Calculated properties

MgGeP2 (P-4m2), -1% uniaxial strain along [100]; HSE06; cell volume per atom 21.7 Å^3/atom
BeCN₂ (I4̄m2), under 10 GPa; PET-OMat-S (machine-learned potential); cell volume per atom 8.9 Å^3/atom